{"formula": "magnesium bismuth telluride (MgBi2Te4)", "sg": "R-3m, rhombohedral", "case": "sheet, 1-layer slab", "xc": "GAM", "ionization potential (IP) [eV]": 5.01}
{"formula": "TiNiSi-type MnNiGe", "case": "neutral vacancy on the manganese sublattice, calculated in a cell of 24 atoms", "xc": "r²SCAN", "average outward displacement of the defect's nearest neighbors [Å]": -0.019, "maximum change in position of a host atom [Å]": 0.162}
{"formula": "Nb2Mo3", "sg": "R-3m", "xc": "LDA", "remark": "doubtful: it includes the strain energy of another functional's geometry", "formation energy from the elements [eV/atom]": -0.09}
{"formula": "intermetallic Ru3Ir2Co", "sg": "P-3m1, trigonal", "case": "platinum substituting for iridium, Pt doping level: 25%", "xc": "WC", "DOS near E_F (about ±0.4 eV) [states/eV per atom]": 1.137, "spin polarisation of the electronic states near the Fermi level [%]": -4.28, "total magnetic moment per cell [μB]": 2.085, "largest local magnetic moment (spin contribution) [μB]": 1.170}
{"formula": "niobium iron arsenide (Nb6FeAs2)", "sg": "P-62m, hexagonal", "case": "(10-10)-oriented surface, film 12.2 angstroms in thickness", "xc": "r²SCAN", "work function φ [eV]": 4.12}
{"formula": "ZnAl2SeTe3", "sg": "P1, triclinic", "case": "neutral vacancy on the zinc sublattice, calculated in a cell of 35 atoms", "xc": "HSE", "calculated largest energy gap near the Fermi level [eV]": 1.687, "total magnetic moment per cell [μB]": 2, "largest local magnetic moment (spin contribution) [μB]": 0.399}
{"formula": "intermetallic Ir2PtCo3", "sg": "P4/mmm, tetragonal", "xc": "r²SCAN", "remark": "doubtful", "bulk modulus B_0 [GPa]": 240}
{"formula": "intermetallic SrAuGa2Sn", "sg": "Imm2, orthorhombic", "case": "(100)-oriented surface, film 8.7 angstroms in thickness", "xc": "r²SCAN", "average distance from each atom to its closest neighbor [Å]": 2.780, "film thickness measured between the outermost atomic centers [Å]": 7.001, "minimum nearest-neighbour distance [Å]": 2.572}
{"formula": "TiMo6", "sg": "Fmmm", "case": "(100) surface, 6.3 Å film", "xc": "GGA-PBEsol", "calculated energy gap [eV]": 0.00}
{"formula": "BiSb3As4Se4", "sg": "Cm, monoclinic", "xc": "rev-vdW-DF2", "formation energy from the elements [eV/atom]": -0.10}
{"formula": "B3 aluminum arsenide", "case": "(110)-oriented surface, film 10.0 angstroms in thickness", "xc": "SCAN", "remark": "doubtful: it includes the strain energy of another functional's geometry", "surface energy σ [J m-2]": 0.88}
{"formula": "Hf2TiVO8", "sg": "Pmmm", "case": "neutral O vacancy (next to 2 Hf and 1 V), 36-atom cell", "xc": "GGA-PBEsol", "DOS near E_F (about ±0.4 eV) [states/eV per atom]": 0.366, "spin polarisation of the electronic states near the Fermi level [%]": 71.96, "total magnetic moment per cell [μB]": 4.953, "largest local magnetic moment (spin contribution) [μB]": 1.357}
{"formula": "RhCu8", "sg": "I4/mmm", "xc": "HSE", "cell volume per atom [Å³ per atom]": 12.2}
{"formula": "FeIr2Pd", "sg": "R3m", "case": "(11-20) surface, 4.0 Å film", "xc": "HISS", "calculated energy gap [eV]": 0.00}
{"formula": "VTe2", "sg": "P-6m2", "case": "neutral V vacancy (site 3 of 3), 36-atom cell", "xc": "rVV10", "average outward displacement of the defect's nearest neighbors [Å]": -0.092, "maximum change in position of a host atom [Å]": 0.205}
{"formula": "Nb2WTiC4", "sg": "R3m", "case": "(11-20) surface, 4.6 Å film", "xc": "r²SCAN", "average distance from each atom to its closest neighbor [Å]": 2.113, "film thickness measured between the outermost atomic centers [Å]": 3.232, "minimum nearest-neighbour distance [Å]": 2.042}
{"formula": "gallium aluminum sulfide (GaAlS3)", "sg": "Pnma, orthorhombic", "case": "neutral interstitial lithium, calculated in a cell of 40 atoms", "xc": "r²SCAN", "maximum change in position of a host atom [Å]": 0.145}
{"formula": "Sc5Si2Bi", "sg": "Fmmm", "case": "neutral Sc-on-Bi antisite, 32-atom cell", "xc": "HSE", "DOS near E_F (about ±0.4 eV) [states/eV per atom]": 0.810}
{"formula": "tantalum niobium vanadium carbide (Ta4Nb2VC7)", "sg": "R3m, rhombohedral", "case": "silicon substituting for carbon (site 6 of 7), Si doping level: 14.3%", "xc": "r²SCAN", "DOS near E_F (about ±0.4 eV) [states/eV per atom]": 0.440}
{"formula": "Au3Al3SeS5", "sg": "Cm, monoclinic", "xc": "HISS", "remark": "doubtful", "hole effective mass (harmonic mean over directions) [mₑ]": 0.572}
{"formula": "tantalum molybdenum aluminum nitride (Ta2MoAlN2)", "sg": "P4/nmm, tetragonal", "case": "neutral vacancy on the nitrogen sublattice (next to 1 Al and 5 Ta), calculated in a cell of 48 atoms", "xc": "GGA-PBEsol", "DOS near E_F (about ±0.4 eV) [states/eV per atom]": 0.348}
{"formula": "H3SBr", "sg": "R3m, rhombohedral", "xc": "r²SCAN+D3(BJ)", "remark": "doubtful: it relaxed to a cell whose proportions differ from the given one's by over 8%", "cell volume per atom [Å³ per atom]": 14.9}
{"formula": "intermetallic LiTaIrAl", "sg": "F-43m, cubic", "case": "(110)-oriented surface, film 19.4 angstroms in thickness", "xc": "HISS", "calculated energy gap [eV]": 0.00}
{"formula": "NaOsOCl4", "sg": "C2/m, monoclinic", "xc": "v2-sregTM", "DOS near E_F (about ±0.2 eV) [states/eV per atom]": 0.539}